First-principles data

| Compound | Space group | System | Theory | Remark | Result | experiment |
|---|---|---|---|---|---|---|
| ordered MgSe0.125Te0.875 | No. 160 | - | DFT (r2SCAN) | - | density ρ 3.701 g/cc; mean distance to the closest neighbouring atom 2.751 Å; a 4.521 Å; c-axis lattice parameter 88.70 Å; mean distance between the magnesium site and the 4 closest atoms 2.771 Å | - |
| NaCl-type cadmium monosulfide | - | -4.5% biaxial strain parallel to (110) | hybrid DFT (HSE06) | - | density ρ 6.191 g/cc; mean distance to the closest neighbouring atom 2.607 Å; minimum first-shell distance around S 2.607 Å; maximum distance from S to its first-shell neighbors 2.732 Å; strain perpendicular to the (110) plane 4.490 % | unstrained CdS (hexagonal, P63mc): density 4.826 g/cm³ (single crystal, 298 K) |
| Ba2PbTiO6 | No. 225 | +1% biaxial strain parallel to (001) | DFT (PBEsol) | - | density ρ 7.340 g/cc; mean distance to the closest neighbouring atom 2.173 Å; minimum first-shell distance around O 1.947 Å; maximum distance from O to its first-shell neighbors 2.181 Å; strain perpendicular to the (001) plane -0.633 % | - |
| Ru3Cd7 | No. 229 | - | DFT (r2SCAN) | - | density ρ 8.775 g/cc; mean distance to the closest neighbouring atom 2.747 Å; a 9.379 Å; mean distance between the ruthenium site and the 9 closest atoms 2.752 Å | - |
| Ta3Ni4 | No. 139 | - | DFT (r2SCAN) | - | density ρ 13.49 g/cc; mean distance to the closest neighbouring atom 2.574 Å; a 3.143 Å; c-axis lattice parameter 19.39 Å; d_avg (Ta site to first-shell neighbours) 2.796 Å | - |
| BaMnOsO6 | No. 162 | - | DFT (PBEsol) | - | density ρ 6.249 g/cc; mean distance to the closest neighbouring atom 1.977 Å; a 5.147 Å; c-axis lattice parameter 11.08 Å | - |
| KRb5Ag2Br4 | No. 12 | - | hybrid DFT (HSE06) | - | density ρ 3.138 g/cc; mean distance to the closest neighbouring atom 3.465 Å; a 8.640 Å; unit-cell edge length b 15.11 Å; c-axis lattice parameter 8.638 Å; β angle of the conventional unit cell 109.9 degrees | - |
| Y3In4Al2 | No. 12 | - | DFT (r2SCAN) | - | density ρ 6.075 g/cc; mean distance to the closest neighbouring atom 2.879 Å; a 11.00 Å; unit-cell edge length b 4.763 Å; c-axis lattice parameter 8.994 Å; β angle of the conventional unit cell 115.2 degrees | - |
| Ni4Sn3Sb | C2/c | - | DFT (r2SCAN) | - | density ρ 8.701 g/cc; mean distance to the closest neighbouring atom 2.557 Å; a 7.881 Å; unit-cell edge length b 13.68 Å; c-axis lattice parameter 6.402 Å; β angle of the conventional unit cell 128.0 degrees | - |
| Ba3Li3CdAu4 | No. 8 | - | DFT (PBEsol) | - | density ρ 7.949 g/cc; mean distance to the closest neighbouring atom 2.942 Å; unit-cell edge length b 4.538 Å; c-axis lattice parameter 7.936 Å; β angle of the conventional unit cell 115.7 degrees; mean distance between the lithium site and the 10 closest atoms 3.136 Å | - |
| FeZnPb2O6 | No. 146 | - | DFT (r2SCAN) | - | density ρ 8.362 g/cc; mean distance to the closest neighbouring atom 2.055 Å; a 5.477 Å; c-axis lattice parameter 14.48 Å; mean distance between the lead site and the 6 closest atoms 2.283 Å | - |
| Ru3Te4 | No. 166 | - | r2SCAN+rVV10 | - | density ρ 8.328 g/cc; mean distance to the closest neighbouring atom 2.608 Å; a 3.927 Å; c-axis lattice parameter 36.44 Å; mean distance between the ruthenium site and the 6 closest atoms 2.599 Å | - |
| MoNiAg2Al6 | No. 38 | - | DFT (r2SCAN) | - | density ρ 5.930 g/cc; mean distance to the closest neighbouring atom 2.590 Å; a 4.481 Å; unit-cell edge length b 4.450 Å; c-axis lattice parameter 14.95 Å; mean distance between the molybdenum site and the 14 closest atoms 2.866 Å | - |
| MgIn2SiO6 | R-3 | - | DFT (r2SCAN) | - | density ρ 6.150 g/cc; mean distance to the closest neighbouring atom 1.885 Å; a 5.231 Å; c-axis lattice parameter 12.92 Å; mean distance between the indium site and the 3 closest atoms 2.087 Å | - |
| Ge2PbC2 | No. 12 | - | DFT (r2SCAN) | - | density ρ 7.854 g/cc; mean distance to the closest neighbouring atom 1.931 Å; a 14.50 Å; unit-cell edge length b 2.994 Å; c-axis lattice parameter 8.164 Å; β angle of the conventional unit cell 116.0 degrees | - |
| Hf4AuHgC2 | P-6m2 | - | DFT (r2SCAN) | - | density ρ 14.10 g/cc; mean distance to the closest neighbouring atom 2.452 Å; a 3.287 Å; c-axis lattice parameter 14.29 Å; mean distance between the mercury site and the 12 closest atoms 3.180 Å | - |
| Hf4CrFe3 | P4/mmm | - | DFT (PBEsol) | - | density ρ 12.66 g/cc; mean distance to the closest neighbouring atom 2.700 Å; a 3.120 Å; c-axis lattice parameter 12.58 Å; mean distance between the hafnium site and the 8 closest atoms 2.709 Å | - |
| Ru2VO6 | No. 65 | - | DFT (r2SCAN) | - | density ρ 6.348 g/cc; mean distance to the closest neighbouring atom 1.895 Å; a 6.551 Å; unit-cell edge length b 6.588 Å; c-axis lattice parameter 8.464 Å | - |
| Ru4IrCoSi2 | No. 115 | - | DFT (PBEsol) | - | density ρ 11.32 g/cc; mean distance to the closest neighbouring atom 2.463 Å; a 4.421 Å; c-axis lattice parameter 5.341 Å; d_avg (Ru site to first-shell neighbours) 2.700 Å | - |
| C20Cl14N4 | P-1 | at 3 GPa | r2SCAN+D3(BJ) | - | density ρ 2.368 g/cc; mean distance to the closest neighbouring atom 1.488 Å; d_avg (Cl site to first-shell neighbours) 1.693 Å | - |
| cobalt digermanide | No. 136 | - | DFT (r2SCAN) | - | density ρ 6.841 g/cc; mean distance to the closest neighbouring atom 2.281 Å; a 5.638 Å; c-axis lattice parameter 3.118 Å; closest interatomic contact involving cobalt 2.281 Å | CoGe2 (face-centered orthorhombic): density 7.5 g/cm³ |
| Ca2MgAg4In3 | P-4m2 | - | DFT (r2SCAN) | - | density ρ 6.178 g/cc; mean distance to the closest neighbouring atom 2.878 Å; a 4.340 Å; c-axis lattice parameter 12.56 Å; d_avg (In site to first-shell neighbours) 2.792 Å | - |
| Ag2AuIn4 | No. 12 | - | DFT (PBEsol) | - | density ρ 9.213 g/cc; mean distance to the closest neighbouring atom 2.786 Å; a 8.059 Å; unit-cell edge length b 4.063 Å; c-axis lattice parameter 9.917 Å; β angle of the conventional unit cell 104.5 degrees | - |
| K2PdF3I | No. 38 | - | hybrid DFT (HSE06) | - | density ρ 3.909 g/cc; mean distance to the closest neighbouring atom 2.294 Å; a 3.837 Å; unit-cell edge length b 10.38 Å; c-axis lattice parameter 7.860 Å; mean distance between the potassium site and the 6 closest atoms 2.866 Å | - |
| CsKSe | No. 129 | - | hybrid DFT (HSE06) | - | density ρ 3.434 g/cc; mean distance to the closest neighbouring atom 3.377 Å; a 5.308 Å; c-axis lattice parameter 8.615 Å; mean distance between the potassium site and the 12 closest atoms 3.711 Å | - |
| MgCd2SSe2 | No. 8 | - | hybrid DFT (HSE06) | - | density ρ 4.528 g/cc; mean distance to the closest neighbouring atom 2.528 Å; a 14.02 Å; unit-cell edge length b 4.242 Å; c-axis lattice parameter 5.981 Å; β angle of the conventional unit cell 115.1 degrees | - |
| Ti2MnPt2CoAl2 | No. 5 | - | DFT (PBEsol) | not the ground state | density ρ 10.05 g/cc; mean distance to the closest neighbouring atom 2.579 Å; a 5.967 Å; unit-cell edge length b 18.20 Å; c-axis lattice parameter 5.966 Å; β angle of the conventional unit cell 90.01 degrees | - |
| Cs2AsGeH | No. 11 | - | r2SCAN+rVV10 | - | density ρ 4.468 g/cc; mean distance to the closest neighbouring atom 2.339 Å; a 6.902 Å; unit-cell edge length b 4.035 Å; c-axis lattice parameter 11.23 Å; β angle of the conventional unit cell 99.91 degrees | - |
| Sr2CoIn2O6 | No. 12 | - | DFT (r2SCAN) | - | density ρ 5.526 g/cc; mean distance to the closest neighbouring atom 2.070 Å; a 9.826 Å; unit-cell edge length b 6.143 Å; c-axis lattice parameter 6.092 Å; β angle of the conventional unit cell 113.8 degrees | - |
| ZrMo3S2Te6 | No. 156 | - | r2SCAN+rVV10 | - | density ρ 6.828 g/cc; mean distance to the closest neighbouring atom 2.675 Å; a 3.504 Å; c-axis lattice parameter 27.65 Å; mean distance between the zirconium site and the 6 closest atoms 2.869 Å | - |
| Ni3Ir2Si5 | No. 12 | - | DFT (r2SCAN) | - | density ρ 9.396 g/cc; mean distance to the closest neighbouring atom 2.317 Å; a 13.29 Å; unit-cell edge length b 3.622 Å; c-axis lattice parameter 5.337 Å; β angle of the conventional unit cell 105.3 degrees | - |
| Cd2Zn5S7 | No. 160 | - | DFT (r2SCAN) | - | density ρ 4.357 g/cc; mean distance to the closest neighbouring atom 2.355 Å; a 3.893 Å; c-axis lattice parameter 67.60 Å; mean distance between the sulfur site and the 4 closest atoms 2.397 Å | - |